Simulation summary

Within PW91, orthorhombic MoW (010) (Cmmm) (slab thickness = 13.5 Å) (remark: doubtful: it includes the strain energy of another functional's geometry) is found to have a surface energy σ of 2.92 J m⁻².
rhombohedral CoCu (11-20) (R-3m) (slab thickness = 4.9 Å) was studied in PET-OMat-S (machine-learned potential), where its surface energy σ equals 2.00 J m⁻².
Within PBEsol, layered CoLiO2 (11-20) (slab thickness = 7.0 Å) is found to have a surface energy σ of 2.37 J m⁻².
Within PBEsol, the (0001) surface of Sc2O3 (R-3c) (7.1 Å film) is found to have a surface energy σ of 1.23 J m⁻².
Measurements on Ag (Fm-3m) find a mean surface energy of 1.14 J/m² (crystal-vapor). The (0001) surface of hcp Ag (P63/mmc) (11.8 Å film) was studied in PET-MAD-S 1.6 (machine-learned potential), where its surface energy σ equals 0.90 J m⁻².
rhombohedral CoNiSi4 (11-20) (R-3m) (slab thickness = 7.5 Å) was studied in PBEsol, where its surface energy σ equals 1.76 J m⁻².
Within LDA, the (010) surface of Nb2S5 (Pmmn) (22.6 Å film) is found to have a surface energy σ of 0.56 J m⁻².
Within PET-MAD-S 1.6 (machine-learned potential), epsilon-Ag3Sn (100) (slab thickness = 4.9 Å) is found to have a surface energy σ of 0.68 J m⁻².